1. the reaction H2* → 2 H* on Ru(0001) precovered with 2.5 (MeCp) per nm², 1.59 nm² cell: rev-vdW-DF2 H–H distance at the transition state (breaking bond) 1.06 Å, transition-state imaginary-mode wavenumber with immobile slab atoms, sign dropped 461 cm-1, Q_ads^TS (Bader, net) -0.14 e